Computed values

[ωB97M-V/SMD//B3LYP-D4] the aqueous cleavage of the In-N bond of InF2(H2O)-NHIn(OH)2(H2O) (a cluster model of InN) by HF with H3O⁺, 3 further explicit waters, etchant at 1 mol/L, its parts already together, a path on which the metal first binds the new group (remark: this method missed its lab check; the metal has fewer neighbors than in many solids, so may react far more easily than its film; the metal may hold too few waters; ωB97M-V's barriers on metals are below measured ones; forms with a further bridge, which can be much lower, were left out): ΔG‡ at 25 °C (maximum rise in G from the reactants or any prior minimum) = 84.2 kJ mol⁻¹, log₁₀(k_TST/s⁻¹) per bond (25 °C, [preassociated etchant] = 1 M) = -2.0
[rev-vdW-DF2] the reaction BH3* → BH2* + H* on Mo(110) precovered with 10.7 O per nm², 1.12 nm² cell (remark: not checked against measurements; the layer rearranges into a higher form than its reference, and a lower one may exist; the layer rearranges into a lower form than its reference; the layer has a lower arrangement that the search missed): Δ_rE for separately adsorbed species = -0.17 eV
[ωB97X-D3(BJ)] the gas-phase ligand exchange TaF5 + Ga(CH3)3 → Ta(CH3)F4 + Ga(CH3)2F: first reactant's reacting Ta–F bond length = 1.85 Å, MBO(Ta–F) for the reacting bond in the first reactant = 1.07, Hirshfeld stockholder charge of the first reactant's tantalum atom = 1.04 e, bond distance d(Ga–C) (reactant 2, reacting bond) = 1.97 Å, Mayer bond order of the reacting Ga-C bond in the second reactant = 1.03, Hirshfeld atomic charge q(Ga) in the second reactant = 0.52 e
[HSE06] monoclinic ZrO2, zirconium-site indium, charge +1, spin 1, about C1 symmetry, nucleus: Zr with 7 O at 2.08 to 2.21 Å, 3.75 Å from the atom with the most spin (remark: a lower, rearranged state exists; the isotropic part lacks core polarization): anisotropic component (A∥ − A_iso)/2 of the ⁹¹Zr hyperfine tensor = -0.28 MHz